Q: What does r²SCAN+rVV10 give for a Zn2MgTe3(100) slab (space group Cmc2_1)?
A: The surface energy σ is 0.37 J/m^2.

Task: estimate the DFT (r2SCAN) result for the (041) surface of CaNiGa2 (space group Cmcm) (no spin).
Answer: surface energy σ 1.04 J/m^2

Q: What does DFT (r2SCAN) give for a SnIn2ZnO6(01-12) slab (space group R3)?
A: The surface energy σ is 1.37 J/m^2.

Q: What does DFT (r2SCAN) give for an ordered Hf0.125Zr0.875(013) slab (space group Immm)?
A: The surface energy σ is 1.92 J/m^2.

Task: estimate the r²SCAN+rVV10 result for a HgAg2SiS4(120) slab (space group Pmn2_1) (remark: perhaps lowered by a distortion).
Answer: surface energy σ 0.34 J/m^2

Task: estimate the DFT (r2SCAN) result for a Ti2ZrHfSb2(001) slab (space group I4mm).
Answer: surface energy σ 1.37 J/m^2

Q: What does r²SCAN+rVV10 give for a wurtzite-derived Mg2PN3(010) slab?
A: The surface energy σ is 1.81 J/m^2.

Task: estimate the r²SCAN+rVV10 result for a XeF2N2O4(-111) slab (space group P-1) (remark: may be polar).
Answer: surface energy σ 0.31 J/m^2

Task: estimate the r²SCAN+rVV10 result for a Bi2ZnSr(114) slab (space group I4/mmm).
Answer: surface energy σ 0.68 J/m^2

Q: What does r²SCAN+rVV10 give for the (103) surface of Ca2HgZnS4 (space group I-42m)?
A: The surface energy σ is 0.55 J/m^2.

Task: estimate the DFT (r2SCAN) result for an Al2GaP3(33-1) slab (space group Cc).
Answer: surface energy σ 1.00 J/m^2

Q: What does r²SCAN+rVV10 give for a Ga4GeSb2Te(101) slab (space group I-42m)?
A: The surface energy σ is 0.77 J/m^2.

Q: What does DFT (r2SCAN) give for a CoFe4SiB2(001) slab (space group I4/mcm)?
A: The surface energy σ is 2.20 J/m^2.

Task: estimate the DFT (r2SCAN) result for a Hf6ScN(20-1) slab (space group C2/c).
Answer: surface energy σ 2.00 J/m^2

Task: estimate the r²SCAN+rVV10 result for the (40-1) surface of Ge2AsTe4 (space group C2/m).
Answer: surface energy σ 0.26 J/m^2

Task: estimate the r²SCAN+rVV10 result for the (40-1) surface of Zn2Sn2SbAs3 (space group C2).
Answer: surface energy σ 0.77 J/m^2

Task: estimate the DFT (r2SCAN) result for an Al8Cu4Th(310) slab (space group I4/mmm).
Answer: surface energy σ 1.28 J/m^2

Task: estimate the r²SCAN+rVV10 result for the (101) surface of Be2Ge2As3P (space group C2).
Answer: surface energy σ 1.17 J/m^2

Q: What does r²SCAN+rVV10 give for a Bi4Hg3Sb2(100) slab (space group P-1)?
A: The surface energy σ is 0.50 J/m^2.

Task: estimate the DFT (r2SCAN) result for a Mg7SiN6(110) slab (space group Ibam).
Answer: surface energy σ 1.60 J/m^2

Q: What does DFT (r2SCAN) give for a Hg2TlCsS4(031) slab (space group I222)?
A: The surface energy σ is 0.20 J/m^2.

Task: estimate the DFT (r2SCAN) result for the (001) surface of MnFeCo2 (space group P4/mmm).
Answer: surface energy σ 2.65 J/m^2

Q: What does r²SCAN+rVV10 give for a CuAu-I ordered In0.5Ga0.5As(001) slab (space group P-4m2)?
A: The surface energy σ is 0.90 J/m^2.

Task: estimate the DFT (r2SCAN) result for a δ-TaN(211) slab (remark: perhaps lowered by a distortion).
Answer: surface energy σ 1.40 J/m^2